Computed values

When an In atom (neighbours O at 2.10, 2.11, 2.13 and 2.33 Å; H at 1.81 Å; nearest metal Ga at 2.91 Å; 1.81 Å from the defect) at interstitial H (charge -1; as H on metal; nearest metals In at 1.8 Å, In at 2.0 Å, Ga at 3.0 Å, Ga at 3.0 Å and In at 3.1 Å) in am-InGaZnO4 is calculated with DFT-r2SCAN (remark: such values missed their lab check, which had only other elements; a learned potential made the glass; usually not the lowest form at this charge; includes a lasting rearrangement of the glass), the ¹¹⁵In NQCC (C_Q) is -169 MHz and the quadrupole asymmetry parameter η is 0.54.